DFT results

crystal & space group & functional & result \\
\hline
tetragonal Y$_4$ZnAl$_3$ & P4/mmm & PET-OMat-S (machine-learned potential) & softest optical mode frequency at q = 0 (negative if unstable) 58.10 cm-1 \\
hexagonal Ta$_4$Nb$_3$ & P6/mmm & AM05 & density of states N(E) averaged over approximately E$_F$ ± 0.4 eV 0.988 states/eV per atom \\